| crystal | system | theory | remark | transition-state energy relative to that on the clean surface, both referenced to the gas phase [eV] |
|---|---|---|---|---|
| the reaction (CH3)2NNH2* → N(CH3)2* + NH2* on Mo(110) precovered with 1.7 C6H6 per nm² | 1.75 nm² cell | r2SCAN+rVV10//rev-vdW-DF2 | the same calculation in rev-vdW-DF2 missed its lab check on clean surfaces' barriers; the clean surface's cell may differ in width | 0.34 |